Calculated properties

Within r2SCAN+rVV10, Sb substituting for Sn (Sb_Sn) in CaLaAuSn (F-43m, No. 216) (1 out of 8) (remark: doubtful) is found to have a total spin moment per cell of 1 μB.